w-BN (P63mc)
functional: r²SCAN
remark: doubtful: it includes the strain energy of another functional's geometry
structural energy difference relative to the P63/mmc form: 90.11 meV per atom